PBEsol+DMFT gives MnRu5Ga4 (P4/mmm) a largest paramagnetic-state d-shell local moment at long times of 2.793 Bohr magnetons and a largest instantaneous d-electron local moment of 3.142 Bohr magnetons.
PBEsol+DMFT gives AgNbS3 (P21/m) a largest paramagnetic-state d-shell local moment at long times of 0.039 Bohr magnetons and a largest instantaneous d-electron local moment of 1.642 Bohr magnetons.